Formula; Space group; System; Functional; Remark; Mean electron effective mass [electron masses]; experiment
AlB5N4P2; P-6m2; -; MS-B86bl; -; 0.40; -
trigonal CaAt2; P-3m1; biaxial ε∥ = +3%, (0001) plane; rev-vdW-DF2; -; 0.20; -
SnSi5N8; Pm; +6.75% shear strain between [010] and [001]; DFT-PBEsol; -; 0.50; -
monoclinic Bi4S2TeSeCl4; Cm; -; GLLB-SC; -; 0.54; -
cubic Ne; Im-3m; -; rVV10; -; 0.75; Ne (solid, Fm-3m): electron mass = 0.5 m_e (from Wannier series of Xe impurity, impurity exciton spectra)
trigonal NaHf2N3; P-3m1; -; DFT-PBEsol; -; 0.61; -
Pb2Hf2ZrO8; C2/m; -; DFT-r2SCAN; doubtful; 1.04; -
monoclinic ordered InSe0.5S0.5; Cm; -; DFT (LDA); -; 0.25; -
Cl; Cmce; +0.75% uniaxial strain along [100]; DFT (LDA); -; 1.88; -
Ba4SbI5; Immm; on the lattice of Ba4AsI5; DFT-PBEsol; -; 0.38; -
monoclinic C6Br4O6Ru2; C2/m; shear strain of +3.6% between the [100] and [010] directions; r2SCAN+D3(BJ); doubtful; 3.28; -
RbTe; Pbam; +0.8% uniaxial strain along [100]; DFT-r2SCAN; -; 0.93; -